Simulation summary

Task: estimate the r2SCAN+rVV10 result for the reaction SiCl4(g) → SiCl3* + Cl* (dissociative adsorption) at the two atoms of one dimer (bare Ge and bare Ge) on otherwise Cl-passivated Ge(001)-2×1 surface (A = 2.56 nm² per surface cell).
Answer: length of the new Si-Ge bond in the product 2.39 Å and length of the new Cl-Ge bond in the product 2.16 Å